{"compound": "Ba₂GeSi", "system": "(010) slab, thickness t ≈ 8 Å (ordered-cell indices), As substitution at the outermost Si sites", "method": "GGA-PBEsol", "mean distance to the nearest neighbour [Å]": 2.960, "height between the outermost atoms [Å]": 4.949, "distance from a replaced site to the nearest atom of the rest of the film [Å]": 2.569}
{"compound": "CdSrF₄", "space_group": "R3̄m", "system": "(112̄0) slab, 7.9 Å thin film", "method": "LDA", "remark": "doubtful: it includes the strain energy of another functional's geometry", "surface energy [J/m²]": 0.6}